DFT results

Crystal	Symmetry	Method	Remark	Result	measured
ScP	P63/mmc	DFT-LDA	-	shear modulus (Hill average) 20.67 GPa; Young's modulus (Hill average) 57.33 GPa	-
CsCl-type ScMg	-	PET-MAD-S 1.6 (machine-learned potential)	-	shear modulus (Hill average) 32.03 GPa; Young's modulus (Hill average) 79.68 GPa; elastic constant C11 69.63 GPa; elastic constant C12 42.94 GPa; elastic constant C44 56.76 GPa; Poisson's ratio (Hill average) 0.244	-
silicon-XII	-	Tersoff (force field)	-	shear modulus (Hill average) 40.06 GPa; Young's modulus (Hill average) 104.8 GPa; elastic constant C11 155.8 GPa; elastic constant C12 66.06 GPa; elastic constant C13 50.23 GPa; elastic constant C33 175.3 GPa	Si (Fd-3m): shear modulus 66.5 GPa; Si (diamond, Fd-3m): Young's modulus 169 GPa (298 K, in the (111) plane)
yttrium hexaboride	No. 221	optB88-vdW	doubtful	shear modulus (Hill average) 79.27 GPa; elastic constant C44 35.14 GPa; Poisson's ratio (Hill average) 0.300; longitudinal speed of sound in a polycrystal 8.631 km/s; transverse speed of sound in a polycrystal 4.612 km/s; elastic Debye temperature 717.0 K	Debye temperature 570 K (diffraction, x-ray)
TiMg2GeO6	No. 146	rigid-ion Morse (force field)	-	shear modulus (Hill average) 84.61 GPa; Young's modulus (Hill average) 218.7 GPa; elastic constant C11 349.6 GPa; elastic constant C12 136.4 GPa; elastic constant C13 85.54 GPa; elastic constant C33 284.2 GPa	-
YMg4RbAs4	No. 10	MACE-MPA-0 (machine-learned potential)	-	shear modulus (Hill average) 30.45 GPa; Young's modulus (Hill average) 75.63 GPa	-
ordered HgSe0.5Te0.5	No. 156	MACE-MPA-0 (machine-learned potential)	-	shear modulus (Hill average) 13.11 GPa; Young's modulus (Hill average) 35.18 GPa; elastic constant C11 57.78 GPa; elastic constant C12 33.13 GPa; elastic constant C13 23.54 GPa; elastic constant C33 58.12 GPa	-
SnSi2Ge3	No. 156	r²SCAN	-	shear modulus (Hill average) 51.32 GPa; Young's modulus (Hill average) 124.2 GPa; elastic constant C11 144.8 GPa; elastic constant C12 36.37 GPa; elastic constant C13 29.81 GPa; elastic constant C33 161.5 GPa	-